We ran optB88-vdW//rev-vdW-DF2 on the reaction CHCHCHCHC* + O* → CCHCHCHC* + OH* on Pt(111) (remark: the same calculation in rev-vdW-DF2 missed its lab check) and found that its ΔE‡ from the separately adsorbed reactants is 1.33 eV.

We ran PBE0-D3(BJ)//ωB97X-D3(BJ) on oxygen atom transfer between Ru(CH2CHCHCH2)(CO)2 and N2O to give RuO(CH2CHCHCH2)(CO)2 and N2 in the gas phase (remark: the same calculation in ωB97M-V missed its lab check on transition metals' reaction enthalpies) and found that its enthalpy change from reactants to products at 298 K is -73.7 kJ mol⁻¹.

We ran RPBE//rev-vdW-DF2 on Al(C2H5)3 adsorbed on Al-terminated RuAl(100) precovered with 1.9 chd per nm² (1.61 nm² cell, chd: 1,3-cyclohexadiene) (remark: the same calculation in rev-vdW-DF2 missed its lab check on clean surfaces) and found that its Ead (negative = bound) is 0.29 eV.

When the etch reaction MgF2(s) + PEt3(g) → MgF2(PEt3)(g) of bulk MgF2 (P42/mnm) is calculated with ωB97M-V//r2SCAN+rVV10 (remark: only r2SCAN+rVV10 has a lab check's verdict), the energy change of the overall reaction per etched atom is 3.05 eV.

When an O atom (bonded to 1 In, 1 Ga and 1 Zn; 3.36 Å from the defect) at an O vacancy with one H 2.0 Å away (charge -1; as H on metal; the missing O was bonded to 3 In and 1 Ga; the metals nearest to the vacant site are Ga at 1.8 Å, In at 1.8 Å, In at 2.2 Å, In at 2.4 Å and Ga at 3.8 Å) in a-InGaZnO (In:Ga:Zn = 3:2:1) is calculated with LAK on r2SCAN geometries (remark: such values missed their lab check; a learned potential made the glass; it may ionize in a larger cell; metals trap two of the electrons, and in HSE06 such forms are almost never as stable as charge +1), the NQCC C_Q for ¹⁷O is 3.47 MHz.

We ran r2SCAN+rVV10 on an unsupported (11-20)-oriented slab of 8 cation layers from the P-3m1 hexagonal polymorph of La2O3 (orientation given for a 3.9 × 3.9 × 6.1 Å bulk cell, each surface carrying 2 adsorbed H2O per 41 Å²) (remark: this method missed its lab check) and found that its specific surface energy (mean of both faces, relative to the crystal and free H2O at 0 K) is -0.03 J/m^2 and its ΔE_ads per H2O vs. the bare slab (exothermic if negative) is -1.730 eV.

We ran HSE06 (relaxed in HSE06) on self-trapped holes (a peroxide at charge +2) in amorphous InGaZnO4 (cooled at 270 K/ps) (on atoms near (within a few Å of) an O site of the highest valence state, which started with Zn bonds of 1.94, 1.99 and 2.00 Å and one In bond of 2.22 Å) (remark: a learned potential made the glass; not checked against measurements, and a related check on crystals missed; one site in one model) and found that its trap depth Ec − Et (2+/0) is 1.32 eV and its trap level Et − Ev (2+/0) is 1.33 eV.

When vacancy-mediated migration of palladium in niobium disilicide (No. 180) (on the Nb sublattice, in a pair with one Nb vacancy) is calculated with PBEsol on r2SCAN geometries (remark: not checked against measurements), the Eb(solute–vacancy), with Eb > 0 for attraction is 0.23 eV.

We ran rev-vdW-DF2 on the in-layer B interstitial in free-standing InSe monolayer and found that its stable charge state at midgap Fermi level is 1 e.

When the recoil ejection of F from the surface of restructured form of amorphous Al2O3 with F (1.11 nm² slab at 0 K, F launched along the outward normal from 1.58 Å below the top atom, 2 bonds to substrate Al) is calculated with r2SCAN molecular dynamics (remark: not checked against measurements; a learned potential made the glass), the recoil energy at the ejection threshold is 9.12 eV and the threshold recoil energy normalized to the frozen-atom removal energy is 1.19.

When an O atom (bonded to 2 Ga and 1 Zn; 3.01 Å from the defect) at an O vacancy (charge +2; the missing O was bonded to 2 Ga and 1 Zn; nearest metals Ga at 2.0 Å, Zn at 2.5 Å, Zn at 3.1 Å, Ga at 3.2 Å and Zn at 3.4 Å) in amorphous In-Ga-Zn oxide (In:Ga:Zn = 1:3:6) is calculated with LAK on r2SCAN geometries (remark: such values missed their lab check; a learned potential made the glass; includes a lasting rearrangement of the glass), the NQCC C_Q for ¹⁷O is 4.07 MHz.

We ran ωB97X-D3(BJ) on the gas-phase proton-transfer reaction SiI3OCH3 + HI → SiI4 + CH3OH and found that its length of the reacting Si–O bond in the first reactant is 1.62 angstrom, its MBO(Si–O) for the reacting bond in the first reactant is 1.32, its Hirshfeld charge q_Si in reactant 1 is 0.27 e, its R_H–I (reacting bond in reactant 2) is 1.61 angstrom and its Mayer bond order of the second reactant's reacting hydrogen–iodine bond is 0.99.

When the reaction Al(OiPr)* + 2 F* → Al vacancy + AlF2(OiPr)(g) at a top Al atom (originally bonded to 5 F) on 5-fold site of α-AlF3(01-12) (1.92 nm² surface cell) is calculated with RPBE//r2SCAN+rVV10 (remark: not checked against measurements), the desorption energy of the etching product is 3.00 eV.

When a native nitrogen interstitial adjacent to germanium at the aluminum position in wurtzite aluminium nitride (No. 186) (charge +1, spin 1/2, about Cs symmetry, nucleus: N with 1 N at 1.34 Å, 1 Ge at 1.83 Å and 1 Al at 1.88 Å, part of the defect and with the most spin) is calculated with DFT-HSE06, the ¹⁴N Fermi contact hyperfine constant is 22.0 MHz, the ¹⁴N anisotropic hyperfine constant b (A∥ = a + 2b) is 30.0 MHz, the e²Qq/h (¹⁴N) is -2.72 MHz, the quadrupole asymmetry parameter is 0.37, the Voronoi spin population of the atom is 0.568 electrons and the s-projected spin magnetization within the atom's PAW sphere is 0.015 electrons.

We ran RPBE on interfacial Ca at coincident Mo(001)/TiN(001) (one impurity atom per 0.79 nm², near-coincidence match of 8:9 surface cells, in-plane rotation 45°, misfit accommodated by straining TiN -0.7% and -0.7%) (remark: the same calculation in r2SCAN missed its lab check; an idealized interface, with no sites tried inside the TiN) and found that its Rice-Wang ΔW_sep per solute, solute retained on the cleaved Mo surface (< 0 embrittling) is -2.00 eV.

When the band of the symmetric N-C stretch of CH3 bonded to N (one mode per cell) at the reacting site after the step O-H* + SiMe3(NMe2) → O-SiMe2(NMe2)* + CH4 on amorphous SiO2 slab bearing 4.1 OH per square nanometer of surface (cell area 1.5 nm²) is calculated with rev-vdW-DF2 (remark: not checked against measurements; one small patch, and a learned potential made the glass; the product may have lower forms), the absolute IR intensity A per cell (E-field perpendicular to the surface) is 1.4 km/mol.

We ran DFT-r2SCAN on vacancy-mediated migration of niobium in TiRu (No. 221) (on the Ru sublattice, in a pair with one Ru vacancy) (remark: not checked against measurements; a structure wasn't relaxed in its final electronic state; an upper bound; activation energies built on it missed their lab check) and found that its activation energy for migration in three dimensions is 4.06 eV and its maximum saddle-point energy of the dopant-moving jumps, with the lowest dopant–vacancy pair as zero is 2.35 eV.

We ran LAK on r2SCAN geometries on an O atom (bonded to 3 Ga; 2.81 Å from the defect) at interstitial H (charge -1; as H on metal; nearest metals Ga at 1.6 Å, Ga at 1.6 Å, Ga at 2.9 Å, Ga at 3.0 Å and Ga at 3.3 Å) in a-GaZnO (Ga:Zn = 5:1) (remark: such values missed their lab check; a learned potential made the glass; usually not the lowest form at this charge) and found that its NQCC C_Q for ¹⁷O is 5.70 MHz.

We ran r2SCAN on HSE06 geometries on an interstitial iridium atom in hexagonal gallium mononitride (charge 0, spin 1/2, about Cs symmetry, nucleus: Ga with 4 N at 1.91 to 2.06 Å and 1 Ir at 2.43 Å, 2.43 Å from the atom with the most spin, mean of 2 alike) and found that its Voronoi spin population of the atom is 0.010 electrons.

We ran RPBE//rev-vdW-DF2 on the surface reaction CH2C_ads → CH2_ads + C_ads over Ir(100) (remark: not checked against measurements) and found that its ΔEr (each adsorbed species calculated separately) is -0.08 eV.

When Y on Zr's site in monoclinic ZrO2 (P21/c) (net spin 1 μB at charge 0 and 0 μB at charge -1) is calculated with HISS (remark: the same atoms are lower as another defect; from an extrapolated curve; such values missed their lab check), the lattice relaxation energy in charge state 0, starting from the relaxed structure of charge state -1 is 1.36 eV and the HR factor, q = 0, starting at the q = -1 geometry is 35.

We ran HSE06 on r2SCAN geometries on a Ga atom (bonded to 5 O at 1.89 to 2.06 Å) in amorphous Ga2O3 (melt-quench model no. 7, without defects) (remark: such values missed their lab check; a learned potential made the glass) and found that its ⁷¹Ga quadrupolar coupling constant C_Q is 16.6 MHz.

We ran r2SCAN on r2SCAN+rVV10 geometries on a surface Hf atom (bonded to 5 O and F, and to N of the adsorbate; 3.4 Å below the adsorbate-free surface's top heavy atom) beside intact adsorbed trisilylamine on a-HfO2 with F coverage of 6.7 nm⁻² (surface coverage 0.84 nm⁻²) (remark: one small patch, and a learned potential made the glass; the surface is metastable, as it has a lower form) and found that its atoms-in-molecules (AIM) charge on Hf in the ground state is 2.64 e and its Bader charge on Hf in the core-hole state, including the charge of the hole is 2.78 e.

We ran r2SCAN with a full core hole on a random O atom in a-InGaZnO (In:Ga:Zn = 2:1:2) (undefected) (remark: such values missed their lab check; a learned potential made the glass) and found that its mean of 56 site-resolved O K-edge NEXAFS onsets (threshold of 0.25 Mb, spectra broadened by 1 eV and calibrated to the experimental peak of ZnO) is 531.96 eV, its lowest O K-edge XAS onset energy among 56 sites (at a cross section of 0.25 Mb, broadened by 1 eV, aligned to the experimental ZnO peak) is 530.97 eV, its highest site-resolved O K-edge NEXAFS onset (56 sites, threshold of 0.25 Mb, spectra broadened by 1 eV and calibrated to the experimental peak of ZnO) is 533.01 eV, its 1σ scatter of the O K-edge XAS onset over 56 sites is 0.51 eV and its mean O K-edge onset energy of the 5 sites coordinated by 2 Ga and 1 Zn (at a cross section of 0.25 Mb, 1 eV broadening, aligned to the experimental ZnO peak) is 532.60 eV.